Computed values

rutile-type nickelous fluoride (+1.6% strain along [110], no Poisson relaxation) was studied in PBEsol+U, where its net magnetic moment equals 0.00 μB/atom.
SnSi4C3Ge2 (R3m) was studied in r²SCAN, where its density of states within about 0.2 eV of the Fermi level equals 0.220 states/eV per atom.
lonsdaleite (carbon) (P6_3/mmc) was studied in GW (G₀W₀@PBE), where its calculated band gap equals 4.60 eV. As measured, C (diamond, Fd-3m) has a band gap of 5.4 eV (298 K).
zinc-blende ZnS (F-43m) (-0.75% biaxial strain in the (110) plane) was studied in Stillinger-Weber (force field), where its energy relative to the unstrained cell equals 0.705 meV/atom and its mean in-plane stress, positive in tension equals -0.781 GPa.
Within PET-OMAD-S (machine-learned potential), Sr10Ge3Si3 (F222) (ε_biax = +3% in the (100) plane, all other strains zero) is found to have an energy relative to the unstrained cell of 13.51 meV/atom and a mean in-plane stress, positive in tension of 2.145 GPa.
Within LDA, GeBiSbS4 (R3m) ((0001) plane strained biaxially by +1%) is found to have a hole mass (harmonic mean over directions) of 0.314 m_e, an energy relative to the unstrained cell of 1.495 meV/atom and a mean in-plane stress, positive in tension of 1.064 GPa.
Within PBE+D3(BJ), perovskite potassium trifluoromagnesate (Pm-3m) is found to have a bulk modulus of 73 GPa. When it is measured, the bulk modulus is 75 GPa (cubic perovskite, adiabatic).
Within LDA, Sc2InAlN4 (P2/m) (-0.5% biaxial strain in the (001) plane) is found to have a lattice constant a of 5.281 Å, a lattice constant b of 3.118 Å, a lattice constant c of 5.438 Å, a density of 5.661 g/cm³, a mean distance to the nearest neighbour of 2.155 Å and a shortest distance from Al to its first shell of neighbours of 2.108 Å.
Within MACE-MPA-0 (machine-learned potential), Sn3GeO8 (I-42m) is found to have a volume of 11.2 Å³/atom.
Within PBE+U, SrLa2CoO5 (I4/mcm) is found to have a volume of 15.1 Å³/atom.
CoRhLu2C2 (Pmmm) (ε_biax = +1.5% in the (100) plane, all other strains zero) was studied in PET-OMat-S (machine-learned potential), where its energy relative to the unstrained cell equals 8.043 meV/atom and its mean in-plane stress, positive in tension equals 5.518 GPa.
LaBCO (Pmmm) ((001) plane strained biaxially by -1.6%) was studied in WC (remark: doubtful), where its density of states within about 0.4 eV of the Fermi level equals 0.336 states/eV per atom.
Ga2Fe6C (P4/mmm) ((100) plane strained biaxially by -1.2%) was studied in GGA-PBEsol (remark: doubtful), where its energy relative to the unstrained cell equals 4.282 meV/atom.
Cd5S3Te2 (I-4m2) was studied in GGA-PBEsol, where its calculated band gap equals 0.32 eV. In the lab, CdS0.6Te0.4 (alloy) shows an optical gap of 1.54 eV (film, direct allowed transition, Tauc plot).
Within AM05, Pd3CoSiGe3 (Pm) is found to have a density of states within about 0.2 eV of the Fermi level of 0.291 states/eV per atom.
Within GGA-PBE, Fe4TiZr (P-3m1) is found to have a largest spin moment on one atom of 1.830 μB.